## 4H-GeC, +1% equibiaxial strain in (0001)
LDA results
lowest zone-center optical phonon frequency (negative if imaginary): 124.1 cm-1

## LiAuS2 (Pnnm)
mBJ results
average electron effective mass: 0.84 m_0

## TiMoN2 (P-6m2), +1.5% uniaxial strain along [0001]
PBE results
density of states N(E) averaged over approximately E_F ± 0.2 eV: 0.447 states/eV per atom
strain energy: 4.005 meV/atom
uniaxial normal stress (compression negative): 8.812 GPa

## HfMoN₂ (P6̄m2)
revPBE results
computed band-gap energy: 0.00 eV